Computed values

| formula | space group | theory | result |
|---|---|---|---|
| magnesium zinc oxide MgZn$_2$O$_3$ | P6$_3$mc | r2SCAN meta-GGA | elastic constant C33 195.8 GPa; elastic constant C44 43.25 GPa; Poisson's ratio (Hill average) 0.356; longitudinal speed of sound in a polycrystal 6.500 km/s; transverse speed of sound in a polycrystal 3.074 km/s; elastic Debye temperature 452.2 K |
| nickel bromide NiBr$_2$ | R$\bar{3}$m | DFT-LDA | elastic constant C33 36.02 GPa; elastic constant C44 6.60 GPa; Poisson's ratio (Hill average) 0.296 |
| BaPbGe$_2$O$_6$ | P4/mmm | DFT (PBEsol) | elastic constant C33 280.1 GPa; elastic constant C44 145.8 GPa; Poisson's ratio (Hill average) 0.224; longitudinal speed of sound in a polycrystal 6.211 km/s; transverse speed of sound in a polycrystal 3.705 km/s; elastic Debye temperature 538.8 K |
| ordered Sn$_{0.8}$Si$_{0.2}$Se$_2$ | P$\bar{3}$m1 | optB88-vdW | elastic constant C33 28.27 GPa; elastic constant C44 9.41 GPa; Poisson's ratio (Hill average) 0.265 |